When ZrTiVSi3 (Amm2) (+0.75% shear strain between [001] and [010]) is calculated with DFT (r2SCAN), the avg. NN distance rNN is 2.618 angstrom, the shortest Zr–neighbor distance in the first coordination shell is 2.762 angstrom and the first-shell Zr bond distance (max.) is 2.887 angstrom.
We ran DFT (PBEsol) on O8 Ti1 V3 (P2/m) (-2.25% biaxial strain in the (001) plane, other dimensions held) and found that its avg. NN distance rNN is 1.878 angstrom, its shortest V–neighbor distance in the first coordination shell is 1.857 angstrom and its first-shell V bond distance (max.) is 1.921 angstrom.
We ran DFT (r2SCAN) on a sheet of HfSe2 and found that its avg. NN distance rNN is 2.675 angstrom, its vertical distance between the top and bottom atoms is 3.105 angstrom, its cell length a is 3.774 angstrom and its ⟨d⟩ from the Se site to its 3 NNs is 2.675 angstrom.
We ran DFT (PBE) on a sheet of WS2 (-2% biaxial strain in its plane) and found that its avg. NN distance rNN is 2.407 angstrom, its vertical distance between the top and bottom atoms is 3.189 angstrom, its shortest S–neighbor distance in the first coordination shell is 2.407 angstrom and its first-shell S bond distance (max.) is 2.407 angstrom.
We ran DFT (PBE) on C6 Sn1 Ti5 (C2/m) (on the lattice of Ti5SnN6) and found that its avg. NN distance rNN is 2.139 angstrom and its ⟨d⟩ from the C site to its 6 NNs is 2.172 angstrom.
We ran DFT (PBEsol) on rutile MgF2 (P4_2/mnm) (remark: doubtful) and found that its avg. NN distance rNN is 1.989 angstrom.
We ran DFT (PBE) on Cu2 Pd1 Sn1 (P-6m2) (on the lattice of Cu2SnBi) and found that its avg. NN distance rNN is 2.661 angstrom and its ⟨d⟩ from the Pd site to its 6 NNs is 2.791 angstrom.
We ran DFT (PBE) on a sheet of In1 Se1 (-1.2% uniaxial strain in its plane, at right angles to a shortest lattice vector) and found that its avg. NN distance rNN is 2.666 angstrom, its vertical distance between the top and bottom atoms is 5.392 angstrom, its shortest In–neighbor distance in the first coordination shell is 2.666 angstrom, its first-shell In bond distance (max.) is 2.815 angstrom and its resulting in-plane strain in the transverse direction is 0.344 %.
We ran DFT (PBEsol) on Au3 Pd3 Sn2 (R-3m) (on the lattice of Co3Au3Sn2) and found that its avg. NN distance rNN is 2.588 angstrom and its mean first-shell distance ⟨R⟩ for the Pd site is 2.741 angstrom.
We ran DFT (PBE) on hexagonal TaB2 (+2.25% shear strain between [11-20] and [1-100]) and found that its avg. NN distance rNN is 1.991 angstrom, its shortest Ta–neighbor distance in the first coordination shell is 2.432 angstrom and its first-shell Ta bond distance (max.) is 2.455 angstrom.
When O4 Si1 Zr1 (Imm2) (+1.2% shear strain between [100] and [001]) is calculated with DFT (PBE), the avg. NN distance rNN is 1.713 angstrom, the shortest Si–neighbor distance in the first coordination shell is 1.628 angstrom and the first-shell Si bond distance (max.) is 1.636 angstrom.
We ran DFT (PBEsol) on BaSrHfTiO6 (F-43m) (-2.25% biaxial strain in the (001) plane, other dimensions held) and found that its avg. NN distance rNN is 2.110 angstrom, its shortest Sr–neighbor distance in the first coordination shell is 2.783 angstrom and its first-shell Sr bond distance (max.) is 2.816 angstrom.
We ran DFT (PBEsol) on ordered Zr0.5Ti0.5N (P-6m2) (+1.5% biaxial strain in the (0001) plane, other dimensions held) and found that its avg. NN distance rNN is 2.199 angstrom, its shortest Ti–neighbor distance in the first coordination shell is 2.180 angstrom and its first-shell Ti bond distance (max.) is 2.180 angstrom.
We ran DFT (r2SCAN) on a sheet of Al3 S1 Se2 and found that its avg. NN distance rNN is 2.390 angstrom, its vertical distance between the top and bottom atoms is 4.929 angstrom, its cell length a is 3.694 angstrom, its length of lattice vector b is 19.17 angstrom and its ⟨d⟩ from the Al site to its 4 NNs is 2.448 angstrom.
When ordered Ba0.5Sr0.5Hf0.5Zr0.5O3 (P4/nmm) (+1.5% shear strain between [001] and [110]) is calculated with DFT (PBEsol), the avg. NN distance rNN is 2.225 angstrom, the shortest Zr–neighbor distance in the first coordination shell is 2.052 angstrom and the first-shell Zr bond distance (max.) is 2.111 angstrom.
We ran DFT (PBE) on Ge2 Ni1 Pd1 (P2_1/c) (+3% biaxial strain in the (001) plane, other dimensions held) and found that its avg. NN distance rNN is 2.470 angstrom, its shortest Ni–neighbor distance in the first coordination shell is 2.435 angstrom and its first-shell Ni bond distance (max.) is 3.029 angstrom.